First-principles data

1. tetragonal P42/nmc phase of Hf0.5Zr0.5O2 with Al (3.12% of cation sites) and Sc (3.12% of cation sites), charge-balanced by vacancies on 1.56% of the O sublattice, stress-free, one quasi-random Hf15Zr15AlScO63 cell: r²SCAN+rVV10 (remark: this method missed its lab check; the tetragonal cell is distorted, and is tetragonal only on average) mean static dielectric constant at fixed strain 37.1, minimum principal value of the static relative permittivity tensor at fixed strain 19.7, intermediate principal static κ at fixed strain 38.9, largest principal low-frequency dielectric constant, clamped (fixed strain) 52.8
2. aqueous cleavage of the Si-O bond of Si(C2H5)(OH)2-OSiH3 (a cluster model of a low-k film or a silane's monolayer) by F⁻, 3 further explicit waters, etchant at 1 mol/L, associative path: ωB97M-V/SMD//B3LYP-D4 (remark: this method missed its lab check) Gibbs energy of activation at 25 °C taken as the largest increase from the reactants or any preceding minimum 67.7 kJ mol⁻¹, base-10 logarithm of the per-bond Eyring rate in s⁻¹ at 25 °C and an etchant concentration of 1 mol L⁻¹ 0.9, dilute-limit log k at 25 °C (k = second-order Eyring rate constant per bond in M⁻¹ s⁻¹) 0.9
3. gas-phase reaction Zn(C2H5)(hfac) → Zn + CH3CH2OC(CF3)CHC(CF3)O, hfac: hexafluoroacetylacetonate: r²SCAN+rVV10//PBE0-D3(BJ) (remark: not checked against measurements) reaction enthalpy ΔrH at T = 298 K 212.6 kJ mol⁻¹
4. amorphous mixed oxide of indium, gallium and zinc in the atomic proportions 2:1:1, Ga atom (bonded to 4 O; 2.90 Å from the defect) at interstitial H (charge -1; as a hydroxyl; nearest metals Zn at 2.4 Å, Ga at 2.9 Å, In at 2.9 Å, In at 2.9 Å and In at 3.0 Å): LAK on r²SCAN geometries (remark: such values missed their lab check; a learned potential made the glass; it may ionize in a larger cell; metals trap two of the electrons, and in HSE06 such forms are almost never as stable as charge +1) quadrupole interaction constant C_Q of the ⁷¹Ga nucleus -16.7 MHz
5. pristine TiN(100), reaction [C4H7O]* + Ru(tmm)(CO)3 → [C4H7O]Ru(tmm)(CO)2* + CO (Ru(tmm)(CO)3 = tricarbonyl(trimethylenemethane)ruthenium) at a full inhibitor layer of butanal (bound by butanal → C4H7O* + ½ H2; 5.6 per nm²), 1.78 nm² cell, gas at 10 Pa: transition-state theory on rev-vdW-DF2//r²SCAN+rVV10 (remark: not checked against measurements; an unconfirmed saddle; its electronic state is in doubt; with estimated vibrations) Arrhenius activation energy for reaction from the adsorbed state (250 °C) 3.07 eV, log10 of the rate constant from the adsorbed state in s⁻¹ at 250 °C -18.3
6. sinoite (Si2ON2), La substitutional on Si: r²SCAN with HSE06 band edges (remark: a further charge may be stable; this method missed its lab check) max. stable charge state q 0.00 e, lowest stable charge state -3 e
7. an isolated pair of neutral V and Zr atoms, lowest electronic state found, the interaction energy over the bare nuclei's repulsion: scalar-relativistic r²SCAN (remark: not checked against measurements) screening function at an interatomic distance of 0.25 Å 0.180, screening function at an interatomic distance of 0.3 Å 0.144, screening function at an interatomic distance of 0.35 Å 0.113, screening function at an interatomic distance of 0.4 Å 0.0891, screening function at an interatomic distance of 0.45 Å 0.0718, screening function at an interatomic distance of 0.5 Å 0.0587
8. gaseous Bi(SH)⁺, doublet, cation of: (sulfanyl)bismuth: ωB97X-D3(BJ) Bi partial atomic charge (Hirshfeld) 0.83 e, Hirshfeld charge on the SH ligand 0.17 e, Hirshfeld spin population on the Bi atom 0.95, Hirshfeld spin population on the sulfanyl ligand 0.04
9. gas-phase oxidative-addition reaction [Ir(acac)(CO)2] + NH3 → [IrH(acac)(NH2)(CO)2], acac: acetylacetonate: transition-state theory with Eckart tunneling on PBE0-D3(BJ)//ωB97X-D3(BJ) (remark: the same calculation in ωB97M-V missed its lab check on rates; may be far slower at low pressure) log10 of the high-pressure-limit rate constant (cm³ molecule⁻¹ s⁻¹) at 100 °C -33.9, log10 of the high-pressure-limit rate constant (cm³ molecule⁻¹ s⁻¹) at 200 °C -29.4, log10 of the high-pressure-limit rate constant (cm³ molecule⁻¹ s⁻¹) at 300 °C -26.3, log10 of the high-pressure-limit rate constant (cm³ molecule⁻¹ s⁻¹) at 400 °C -24.1
10. hexagonal Nb5Ge3, r2SCAN structure: DFT-r2SCAN ρλ along the a axis at constant λ 34.1 ×10⁻¹⁶ Ω m², ρλ along the c axis at constant λ 20.7 ×10⁻¹⁶ Ω m², ρλ (constant λ, from direction-averaged σ) 28.0 ×10⁻¹⁶ Ω m²
11. amorphous-phase SrTiO3, reaction Ti-O + H2O → Ti-OH + H-O of one molecule with one Ti-O bond, at one 1.8 Å bond picked for a low transition state, with the attacked Ti bonded to 5 O, and the leaving O to 1 Ti and 3 Sr at angles of 94°, 105° and 156° to the bond, before the molecule comes: r²SCAN+rVV10 (remark: a learned potential made the glass) attacked-Ti Bader charge 2.25 e, Bader charge on the leaving O atom -1.27 e
12. isolated Ar⁰–Ge⁰ atom pair, lowest electronic state found, spin-unrestricted: scalar-relativistic r²SCAN ⟨S²⟩(R = 0.2 Å) 6.01, ⟨S²⟩(R = 0.25 Å) 2.00, ⟨S²⟩(R = 0.3 Å) 2.00, ⟨S²⟩(R = 0.35 Å) 0.00, ⟨S²⟩(R = 0.4 Å) 0.00, ⟨S²⟩(R = 0.45 Å) 2.01
13. outward migration of N at the Si-terminated (111) face of C54-phase TiSi2, axes a < b < c, 1.5 N atoms/nm², from its most stable site up to 2.15 Å deep to that on the surface: rev-vdW-DF2 (remark: not checked against measurements; the clean surface is partly reconstructed) overall classical barrier height (ZPE excluded) 0.50 eV, zero-point energy correction to the barrier -0.03 eV, frequency factor at 300 °C 7.5e+12 s⁻¹
14. 4H-SiC (P63mc), interstitial Co, with the pure elements as reservoirs: r²SCAN with HSE06 band edges (remark: a lower state may be missing; not checked against measurements) midgap formation energy 4.61 eV, favored charge state for the Fermi level at the gap center 1 e
15. reaction 2 MoOCl4(g) + 7 SiH2Cl2(g) → MoSi2(s) + MoO2Cl2(g) + 5 SiCl4(g) + 7 H2(g): rev-vdW-DF2 (remark: this method missed its lab check, putting depositions too far uphill) reaction energy without zero-point or thermal corrections -5.37 eV, Gibbs free energy of reaction at 200 °C and 1 bar partial pressure of each gas -6.94 eV, Gibbs free energy of reaction at 300 °C and 1 bar partial pressure of each gas -7.21 eV, Gibbs free energy of reaction at 400 °C and 1 bar partial pressure of each gas -7.48 eV
16. attack of NH3(aq) that breaks the Si–N bond of Si(NH2)3-NHSiH3 (a cluster representing silicon nitride), 3 further explicit waters, etchant at 1 mol/L, associative path: r²SCAN-D4/SMD//B3LYP-D4 (remark: this method missed its lab check; ωB97M-V's Si-N barriers are far below those from measured etch rates) Gibbs energy of activation at 25 °C taken as the largest increase from the reactants or any preceding minimum 96.2 kJ mol⁻¹, base-10 logarithm of the per-bond Eyring rate in s⁻¹ at 25 °C and an etchant concentration of 1 mol L⁻¹ -4.1